Simulation summary

[r2SCAN+rVV10] (CNCl)4(CCl4) (I-4): heat of formation = 0.14 eV atom⁻¹